Calculated properties

| crystal | symmetry | case | functional | remark | result |
|---|---|---|---|---|---|
| Ni5Si | Pmmn | (001) surface, 9.8 Å thick film | HSE03 | doubtful: it includes the strain energy of another functional's geometry | surface energy 1.88 J/m2 |
| Al6AsSb5 | C2 | - | PBEsol+D3 | doubtful | mean electron mass 0.23 m_e |